Calculated properties

RbGaSbH in P3m1, No. 156 by LDA (remark: doubtful: it includes the strain energy of another functional's geometry) => ΔEf -0.4 eV per atom
In₂AlAs₂Sb in I4̄m2, No. 119 by PBEsol+D3(BJ) (remark: doubtful: it includes the strain energy of another functional's geometry) => ΔEf -0.1 eV per atom
Ga₅N₂P₂Sb in R3m, No. 160 by PBEsol => ΔEf -0.1 eV per atom
MnPd₁₀ in C2/m, No. 12 by PBEsol => ΔEf -0.1 eV per atom
InGa₂Te₃ in Cm, No. 8 by r2SCAN+rVV10 => ΔEf -0.4 eV per atom
KHBr2 in I4/mcm by SCAN (remark: doubtful: it includes the strain energy of another functional's geometry) => ΔEf -1.2 eV per atom
GaAl3N3Sb in P3m1 by r2SCAN-L (remark: doubtful: it includes the strain energy of another functional's geometry) => ΔEf -1.0 eV per atom
La₂FeCoCGe₂ in Cm, No. 8 by PET-OMat-S (machine-learned potential) => ΔEf -0.6 eV per atom
In3GaAl2P6 in Cm by PBEsol => ΔEf -0.3 eV per atom
Zr₂VSi₂ in P4/mbm, No. 127 by PBEsol => ΔEf -0.8 eV per atom
LaRhPtAl₂ in P4/nmm, No. 129 by PBEsol => ΔEf -1.0 eV per atom
CeNiSi₄ in Cmcm, No. 63 by PBEsol => ΔEf -0.5 eV per atom
ZrNbNiSi₂ in C2/m, No. 12 by r2SCAN-L (remark: doubtful: it includes the strain energy of another functional's geometry) => ΔEf -0.8 eV per atom
HfZr₃Mn₄Rh₄Ge₄ in P4̄3m, No. 215 by SOGGA11 (remark: doubtful: it includes the strain energy of another functional's geometry) => ΔEf -0.5 eV per atom
BaSrZnBi2 in Cmc21 by PBEsol => ΔEf -0.7 eV per atom
perovskite bismuth indate in Pna2₁, No. 33 by WC (remark: doubtful: it includes the strain energy of another functional's geometry) => ΔEf -1.4 eV per atom
Ba₄TeSe₃S₄ in Cm, No. 8 by r2SCAN+D3(BJ) => ΔEf -1.6 eV per atom
NiZnGeO₄ in Cmcm, No. 63 by MS2 (remark: not the ground state; doubtful: it includes the strain energy of another functional's geometry) => ΔEf -1.5 eV per atom
BaPt₄In₆ in I4̄2m, No. 121 by PBEsol => ΔEf -0.6 eV per atom
NiSbAs in Pmn2₁, No. 31 by LDA => ΔEf -0.2 eV per atom
MoW₃Cr₂Pd₂N₂ in Fmmm, No. 69 by MACE-MPA-0 (machine-learned potential) => ΔEf -0.1 eV per atom
CsKSr₂STe₂ in Cm, No. 8 by MS2 (remark: doubtful: it includes the strain energy of another functional's geometry) => ΔEf -1.5 eV per atom
NiAl₂ in Immm, No. 71 by PBEsol => ΔEf -0.4 eV per atom
HfTiZnN in Cmcm, No. 63 by HSE06 => ΔEf -1.1 eV per atom
Nb2BAs in P63/mmc by HSE06 (remark: doubtful: it includes the strain energy of another functional's geometry) => ΔEf -0.9 eV per atom
Mo3RuCo2Si3 in P3m1 by r2SCAN+rVV10 (remark: doubtful: it includes the strain energy of another functional's geometry) => ΔEf 0.0 eV per atom
Pd₂InPb₃ in Fmm2, No. 42 by r²SCAN => ΔEf -0.3 eV per atom
MnCoSe₂ in P4̄m2, No. 115, 2D slab, 1 layer by r2SCAN+rVV10 (remark: doubtful: it includes the strain energy of another functional's geometry) => ΔEf -0.2 eV per atom
Hf₃Pt₂Se₁₀ in C2/m, No. 12 by LDA (remark: doubtful: it includes the strain energy of another functional's geometry) => ΔEf -0.9 eV per atom
Ni2Cu2Al3 in R3m by PBEsol => ΔEf -0.1 eV per atom
CdSn4Se5 in I4/mmm by r2SCAN+SOC => ΔEf -0.4 eV per atom
K2Zn2ScInCl12 in C2 by HSE06 => ΔEf -1.7 eV per atom